{"compound": "interstitial O2 in amorphous InGaZnO_x (In:Ga:Zn = 3:1:2)", "method": "HSE06", "remark": "a learned potential made the glass; not checked against measurements, and a related check on crystals missed", "standard deviation of the defect transition level between charge states 0 and -1 across sites neighbouring voids [eV]": 0.43}